Calculated properties

PET-OMAD-S (machine-learned potential) predicts that W<sub>5</sub>TaTi<sub>2</sub> in No. 12 (remark: without LO-TO splitting) has an ω<sub>max</sub>(Γ) of 291 cm^-1.
SevenNet-0 (machine-learned potential) gives Tl<sub>2</sub>LaKI<sub>6</sub> in No. 146 (remark: without LO-TO splitting) an ω<sub>max</sub>(Γ) of 110 cm^-1.